With HSE, we obtain for Ca on Ga's site next to Ca on Ga's site in wurtzite GaN (P63mc) (charge -1, spin 1/2, about Cs symmetry, nucleus: Ga with 4 N at 1.93 to 1.95 Å, 4.66 Å from the atom with the most spin, mean of 2 alike) (remark: the isotropic part lacks core polarization) an isotropic hf interaction constant a of ⁶⁹Ga of -2.49 MHz and a ⁶⁹Ga anisotropic hyperfine parameter b (A∥ = a + 2b) of 2.05 MHz. With r2SCAN on HSE06 geometries, we obtain for a substitutional beryllium impurity at the gallium site next to the gallium vacancy in β-gallium sesquioxide (C2/m, monoclinic) (charge -1, spin 1/2, on the Ga site with 4 O at a mean 1.84 Å and the Ga site with 6 O at a mean 2.00 Å, about C1 symmetry, nucleus: Ga with 6 O at 1.89 to 2.20 Å, 2.2 Å from the atom with the most spin) (remark: this charge is never the stable one; the ground state is unsure; the isotropic part lacks core polarization; in a test radical the isotropic part was over 25% off the all-electron value) an isotropic hf interaction constant a of ⁶⁹Ga of -22.2 MHz and a ⁶⁹Ga anisotropic hyperfine parameter b (A∥ = a + 2b) of 1.12 MHz. With DD-PBE0 on HSE06 geometries, we obtain for a substitutional gallium impurity at the aluminum site next to a substitutional lanthanum impurity at the aluminum site in sapphire (aluminum(III) oxide) (charge +1, spin 1/2, about C1 symmetry, nucleus: Ga with 5 O at 1.82 to 2.12 Å, part of the defect, 2.36 Å from the atom with the most spin) (remark: the isotropic part lacks core polarization) an isotropic hf interaction constant a of ⁶⁹Ga of -58.9 MHz and a ⁶⁹Ga anisotropic hyperfine parameter b (A∥ = a + 2b) of -2.27 MHz. With PBEsol on HSE06 geometries, we obtain for the platinum interstitial in cubic gallium monoarsenide (charge +1, spin 1/2, about C1 symmetry, nucleus: Ga with 4 As at 2.44 to 2.46 Å, 2.44 Å from the atom with the most spin) (remark: the isotropic part lacks core polarization) an isotropic hf interaction constant a of ⁶⁹Ga of -26.0 MHz and a ⁶⁹Ga anisotropic hyperfine parameter b (A∥ = a + 2b) of -1.04 MHz. Calculations on a substitutional nitrogen impurity at the phosphorus site next to a substitutional sulfur impurity at the phosphorus site in zinc-blende gallium monophosphide (charge 0, spin 1/2, about Cs symmetry, nucleus: Ga with 1 N at 2.03 Å and 3 P at 2.39 to 2.42 Å, 3.28 Å from the atom with the most spin, mean of 2 alike) with DD-PBE0 on HSE06 geometries (remark: this charge is never the stable one; rough, as it's sensitive to the k-mesh; the isotropic part lacks core polarization) yield an isotropic hf interaction constant a of ⁶⁹Ga of 120 MHz and a ⁶⁹Ga anisotropic hyperfine parameter b (A∥ = a + 2b) of 4.15 MHz.